First-principles data

Ga2AlInAsSb3 in Cm was studied in GGA-PBEsol, where its average volume per atom equals 28.5 Å³ per atom. Within rSCAN, a (110) slab of ZrNbCN in P4/mmm (9.1 Å film) is found to have a density of electronic states g(E) within roughly 0.2 eV on either side of the Fermi level of 0.387 states/eV per atom. Bi replacing Ge (site 3 of 3) in Ge3Si in C2/m (4.17% Bi) was studied in GGA-PBE, where its calculated width of the largest electronic gap close to EF equals 0.202 eV and its calculated energy of the lowest unoccupied state relative to the highest occupied state equals 0.000 eV. Within GGA-PBE, the (11-20) surface of Si2GeSn in P3m1 (8.2 Å film, hydrogen-capped) is found to have an IP of 4.67 eV. A (100) slab of cubic germanium telluride (12.0 Å film) was studied in PBE+rVV10L, where its E_vac − E_CBM equals 3.75 eV. In experiments on GeTe (R3m), the electron affinity is 4.2 eV (2e+20 carriers per cm³, from Al-Al2O3-GeTe junction, tunnelling). W2GeSi3 in P4mm was studied in MACE-MPA-0 (machine-learned potential), where its elastic stiffness coefficient c44 equals 164.1 GPa, its Poisson's ratio (Hill) equals 0.232, its polycrystalline longitudinal sound velocity equals 6.979 km s⁻¹, its vt (polycrystal) equals 4.124 km s⁻¹ and its Debye temperature from elastic wave velocities equals 565.8 K. A (010) slab of MgZn3S3Se in Cm (3.9 Å film) was studied in PBE+D3, where its IP equals 6.37 eV. NbWS4 in Cm was studied in optB88-vdW, where its formation energy per atom equals -1.19 eV per atom. Within GGA-PBEsol, a thin (0001)-oriented layer of RbSn3 (about 8 Å thick, with Li for the outermost Rb) is found to have a density of electronic states g(E) within roughly 0.2 eV on either side of the Fermi level of 0.355 states/eV per atom. A neutral Ge vacancy (site 2 of 3) in SiGe7 in R3m (under +1.6% of biaxial strain in the (111) plane, 32-atom cell, Si-rich) was studied in GGA-PBEsol, where its energy of formation equals 2.96 eV. PtPdSi2 in P21/m (under -3% of biaxial strain in the (010) plane (on the ordered crystal's own axes)) was studied in optB88-vdW, where its density of electronic states g(E) within roughly 0.4 eV on either side of the Fermi level equals 0.230 states/eV per atom. A neutral Li-on-Ta antisite in Li2TaNbO6 in R3 (40-atom cell, from the pure elements) was studied in WC (remark: doubtful: it includes the strain energy of another functional's geometry), where its energy of formation equals 13.67 eV.